Calculated properties

| Formula | Symmetry | System | Method | Result |
|---|---|---|---|---|
| ordered InP0.5As0.5 | Pmn21 | - | GGA-PBEsol | Hill-averaged shear modulus GH 28.57 GPa; VRH Young's modulus 74.01 GPa; isotropic Poisson ratio (VRH) 0.295; calculated Vickers hardness (empirical relation) 4.314 GPa; vL (polycrystal) 4.344 km/s; transverse sound velocity vt of the polycrystalline aggregate 2.342 km/s |
| LiI | Fm-3m | -2% biaxial strain in the (001) plane | MACE-MPA-0+D3(BJ) (machine-learned potential) | strain energy 3.274 meV/atom; mean in-plane stress (negative in compression) -1.085 GPa |
| AlN | P63/mmc | - | revTPSS | hole effective mass (harmonic mean over directions) 0.637 m_0 |
| In5Al3N8 | C2/m | +0.5% biaxial strain in the (010) plane | SevenNet-l3i5 (machine-learned potential) | volume 11.5 Å^3/atom |